Computed values

AuCuSb2 (space group P-3m1); PBEsol; unit cell dimension a 4.294 Å; unit-cell edge length c 5.247 Å; calculated density 9.988 g cm⁻³; average nearest-neighbor distance ⟨d_NN⟩ 2.688 Å; minimum interatomic distance 2.623 Å
BaZn2As2, (101) surface slab, about 8 Å thick (on the ordered crystal's own axes); PBEsol; unit cell dimension a 4.081 Å; cell length b 13.94 Å; average nearest-neighbor distance ⟨d_NN⟩ 2.637 Å; vertical height h between the lowest and highest atoms 6.770 Å
Ru (space group Fm-3m), Ni substituting for Ru, 1 in 27; PBEsol; unit cell dimension a 3.760 Å; average distance from the impurity site to the 12 nearest atoms 2.664 Å; volume change per atom -0.679 %
SnBiSbTe4, sheet; PBE; unit cell dimension a 4.410 Å; vertical height h between the lowest and highest atoms 11.22 Å
EuMnCoAs2 (space group I-4m2); PBEsol; unit cell dimension a 3.930 Å; unit-cell edge length c 10.53 Å; calculated density 8.492 g cm⁻³; average nearest-neighbor distance ⟨d_NN⟩ 2.462 Å; minimum interatomic distance 2.295 Å
Li2PdO2 (space group Immm), N substituting for O, 10% N; PBE; unit cell dimension a 3.021 Å; cell length b 3.809 Å; unit-cell edge length c 9.320 Å; average distance from the impurity site to the 6 nearest atoms 2.059 Å; volume change per atom 0.877 %
Sc3Ga2N5 (space group C2/m); PBEsol; unit cell dimension a 10.29 Å; cell length b 3.109 Å; unit-cell edge length c 7.540 Å
CuInF4 (space group C2/m), point defect Sn(In), 1 in 5; PBEsol; unit cell dimension a 6.886 Å; cell length b 7.191 Å; unit-cell edge length c 3.391 Å; average distance from the impurity site to the 6 nearest atoms 2.354 Å; volume change per atom -0.670 %
iridium monosilicide (space group P213); PBEsol; unit cell dimension a 4.729 Å
Pb4SSe2Te (space group Pmmm); r2SCAN; unit cell dimension a 4.386 Å; cell length b 6.251 Å; unit-cell edge length c 8.791 Å
silver(I) sulfide (space group Cmcm), point defect Cd(Ag) (3-fold site), 1 in 16; PBEsol; unit cell dimension a 4.797 Å; cell length b 6.795 Å; unit-cell edge length c 6.983 Å; average distance from the impurity site to the 3 nearest atoms 2.587 Å; volume change per atom -2.140 %
HfZr2TiN4 (space group P2/m), C substituting for N (next to 2 Hf, 1 Ti and 3 Zr), 1 in 16; PBEsol; unit cell dimension a 5.457 Å; cell length b 3.162 Å; unit-cell edge length c 5.488 Å; average distance from the impurity site to the 6 nearest atoms 2.225 Å; volume change per atom 0.528 %
HfZrAs4 (space group Pmn21); LDA; unit cell dimension a 3.633 Å; cell length b 6.705 Å; unit-cell edge length c 8.890 Å; calculated density 8.732 g cm⁻³; average nearest-neighbor distance ⟨d_NN⟩ 2.679 Å; minimum interatomic distance 2.555 Å
YAuZn4 (space group P6/mmm), Ag substituting for Au, 25% Ag; PBE; unit cell dimension a 4.409 Å; unit-cell edge length c 6.375 Å; average distance from the impurity site to the 14 nearest atoms 2.955 Å; volume change per atom 0.446 %
Ge2BiSbTe5 (space group R3m); r2SCAN+rVV10; unit cell dimension a 4.240 Å; unit-cell edge length c 53.98 Å
TlVC2 (space group R3m); PBE; unit cell dimension a 3.477 Å; unit-cell edge length c 16.97 Å